Calculated properties

HSE06 hybrid DFT predicts that Ca2Rh [Fm-3m] has a formation energy of -0.3 eV/atom.
HSE06+D3(BJ) predicts that C12H8Br2AuN4 [P-1] (at 7.5 GPa) has a calculated band gap of 0.0 eV.